At the DFT-r2SCAN level, Pd2Ni2Ti2ZrAs4 (No. 6) shows an electronic density of states at the Fermi level N(EF) of 0.14 per eV per atom.

At the r²SCAN+rVV10 level, C10H14CoN8O2 (No. 2) shows a closest C–H contact distance of 1.09 Å, a closest C–N contact distance of 1.17 Å, a closest C–O contact distance of 1.25 Å and a closest Co–N contact distance of 2.05 Å.

According to DFT-r2SCAN, ZnCaF4 (No. 36) has a Pugh's ductility index (B/G) of 3.08, a longitudinal speed of sound of 5.23 km/s, a vt of 2.49 km/s, an average acoustic velocity of 2.80 km/s, a characteristic Debye temperature Θ of 356 K and a κph,min of 1.0 W/m·K.

According to r²SCAN+rVV10, C16H11Cl2NOS (No. 2) has an E_form of -0.06 eV atom⁻¹.